Simulation summary

fluorite-type F2Sr, F vacancy (v_F) diffusion, charge state +1 by r2SCAN meta-GGA -> energy barrier of the shortest elementary jump (2.90 Å) 0.36 eV
Si, Si-vacancy-assisted migration of Si-site S, charge state 0 by HSE06 hybrid DFT (remark: By r2SCAN's final energies the form with 2 unpaired electrons is 0.03 eV lower, but its own barrier failed a test; By HSE06's final energies the form with 2 unpaired electrons is 0.12 eV lower, but its own barrier failed a test) -> migration barrier for 3D diffusion 2.03 eV, energy at the top of the highest solute-atom jump 1.69 eV
hexagonal La2O3, interstitial B diffusion, charge state -1, unpaired electrons: 2 by RPA+ on r²SCAN's orbitals (remark: If the spin changes on the way, to 0 unpaired electrons, the barrier in r2SCAN could be as low as 1.32 eV; If the spin changes on the way, to 0 unpaired electrons, the barrier in HSE06 could be as low as 1.39 eV; r2SCAN's gap at that k-point is only 0.31 eV in one structure, and the RPA is unsure at small gaps; this method missed its lab check) -> migration energy barrier Em within the (0 0 1) plane 1.88 eV
β-N4Si3, interstitial H diffusion, charge state -1 by CCSD(T) embedded in RPA+ (remark: this method missed its lab check) -> migration barrier along [0 0 1] 0.68 eV